Computed values

Compound	Case	Method	Remark	E_seg,min (from a bulk Cu substitutional site, negative if bound) [eV]
Sc segregated at the Σ9 (221)[1-10] symmetric tilt grain boundary in fcc Cu	solute concentration at the boundary of 1 atom/0.77 nm²	DFT (r2SCAN)	this method missed its lab check	-0.62